First-principles data

formula; symmetry; functional; result
C11H12F2O4; C2; r2SCAN+rVV10; "electron mass (along b) 2.1 m_e; electron mass (along a) 3.7 m_e"
Sr₂PdIrO₆; C2/m, No. 12; r2SCAN; "electron mass (at 27° from the normal to the ab plane) 2.8 m_e; electron mass (along b) 3.3 m_e; electron mass (at 6° from [10−1]) 9.0 m_e"
In4IBrCl2; P2/m; r2SCAN+rVV10; "electron mass (along b) 0.20 m_e; electron mass (along a) 0.22 m_e; electron mass (normal to the ab plane) 0.33 m_e"
K₂CrWN₄; P1, No. 1; r2SCAN; "electron mass (at 17° from b) 0.68 m_e; electron mass (at 3° from a) 0.95 m_e; electron mass (at 17° from the normal to the ab plane) 1.9 m_e"
K₉Sm₃Si₁₂O₃₂F₂; P1̄, No. 2; r2SCAN; "electron mass (at 8° from the normal to the ac plane) 0.52 m_e; electron mass (at 14° from [10−1]) 0.53 m_e; electron mass (at 16° from [101]) 0.54 m_e"
MgGeO3; P21/m; r2SCAN+rVV10; "electron mass (along b) 0.32 m_e; electron mass (at 2° from c) 0.44 m_e; electron mass (at 2° from the normal to the bc plane) 0.45 m_e"
claudetite (As₂O₃); P2₁/c, No. 14; r2SCAN+rVV10; "electron mass (along b) 0.65 m_e; electron mass (normal to the ab plane) 0.83 m_e; electron mass (along a) 1.9 m_e"
Ca₂(O₂)F₂; C2/m, No. 12; r2SCAN; "electron mass (along b) 0.40 m_e; electron mass (at 13° from c) 2.7 m_e; electron mass (at 13° from the normal to the bc plane) 7.3 m_e"
Li₂PdTeO₆; R3, No. 146; r2SCAN; "electron mass (in the ab plane) 3.5 m_e; electron mass (along c) 11 m_e"
Ca₂PbMgBr₈; P2/m, No. 10; r2SCAN+rVV10; "electron mass (along b) 0.37 m_e; electron mass (at 2° from the normal to the ab plane) 1.4 m_e; electron mass (at 2° from a) 13 m_e"
Mg₃Sb₂; Fdd2, No. 43; r2SCAN+rVV10; "electron mass (along c) 0.36 m_e; electron mass (along b) 0.38 m_e; electron mass (along a) 0.61 m_e"
TmBr2F; Immm; r2SCAN+rVV10; "electron mass (along a) 0.32 m_e; electron mass (along c) 1.1 m_e; electron mass (along b) 2.8 m_e"